According to SevenNet-0 (machine-learned potential), NbMoGa10 (R-3) has a mean atomic volume of 16.5 Å³/atom.

According to PBE, rhombohedral Co2Ni2Al3 (R-3m, #166) (biaxial ε∥ = +2.4%, (0001) plane) has a theoretical band gap Eg of 0.00 eV.

At the rev-vdW-DF2 level, ZnSnO2 (Pm) shows a formation enthalpy of -1.30 eV per atom.

According to PBEsol, an isolated sheet of W2MoTe2SSe3 (under an in-plane biaxial strain of -0.75%) (remark: doubtful) has an E_vac − E_VBM of 4.99 eV.

At the MACE-MPA-0 (machine-learned potential) level, hexagonal TiTaN2 (P-6m2, #187) shows a formation enthalpy of -1.44 eV per atom.

According to GFN1-xTB (tight binding), rhombohedral ordered AgCl0.5I0.5 (R-3m, #166) has a mean atomic volume of 25.2 Å³/atom.

According to PBE, trigonal Co2NiSn6 (P-3m1, #164) (remark: doubtful: it includes the strain energy of another functional's geometry) has a formation enthalpy of -0.05 eV per atom.

According to PET-OMat-S (machine-learned potential), monoclinic ordered Ge1.5Sn1.5N4 (C2, #5) has a formation enthalpy of 0.14 eV per atom.

According to HSE06@PBE, Cs2Pt3S2Se2 (Fmm2) has a theoretical band gap Eg of 2.41 eV.

According to PET-OMat-S (machine-learned potential), hexagonal MoCrC2 (P63/mmc, #194) has a shear modulus (VRH average) of 238.3 GPa, an aggregate Young's modulus Y (VRH) of 582.3 GPa, a C11 of 583.7 GPa, a C12 of 169.3 GPa, a C13 of 225.9 GPa and a C33 of 769.6 GPa.

According to PBEsol, cubic elemental silver (Fm-3m, #225) ([110] axis strained by +3.6%, remaining dimensions unchanged) (remark: doubtful: the differences between the cells may be largely numerical noise or rounding) has an average DOS within approximately ±0.2 eV of the Fermi level of 0.286 states/eV per atom and an average vF of 13.71 10⁵ m/s.

According to SevenNet-l3i5 (machine-learned potential), rutile-type cobalt fluoride ((001) biaxial strain, ε∥ = +1.6%, ε⊥ = 0) (remark: without LO-TO splitting) has a highest optical phonon frequency at Γ of 438 1/cm.

At the PBE level, rhombohedral RuCo3Si8 (R-3m, #166) (uniaxially strained by +2.4% along [1-100]) shows a cell parameter a of 3.844 Å, a c-axis lattice parameter of 38.64 Å, a crystallographic density Dx of 5.161 g/cc, an average nearest-neighbor distance ⟨dNN⟩ of 2.314 Å, a shortest Co–neighbor distance in the first coordination shell of 2.263 Å and a longest Co–neighbour distance in the first coordination sphere of 2.358 Å.

At the PBEsol level, monoclinic ordered Ge0.5Si0.5O2 (C2, #5) (uniaxially strained by -1.5% along [100]) shows an electron band mass of 0.59 m₀.

At the PET-OMat-S (machine-learned potential) level, RuVNi2Si8 (P4/mmm) shows a formation enthalpy of -0.24 eV per atom.

According to PBE, trigonal ordered Mg0.5Zn0.5O (P3m1, #156) has a shear modulus (VRH average) of 44.48 GPa, an aggregate Young's modulus Y (VRH) of 118.9 GPa and an energy relative to the Pmn21 phase of -2.49 meV per atom.